Hf3TiMo4N4 (space group #107) was studied in r²SCAN+D3(BJ)-ATM, where its formation energy per atom equals -1.27 eV/atom.